sphalerite-type CdTe, pair made of a vacant Cd site and F replacing Te, charge -1, atom: Cd with 1 F at 2.21 Å and 3 Te at 2.82 to 2.88 Å, 2.2 Å from the defect | HSE06 ΔSCF on r2SCAN geometries (remark: such values missed their lab check, which had only other elements) | core-level Cd 3d binding-energy shift (relative to the perfect crystal) -0.14 eV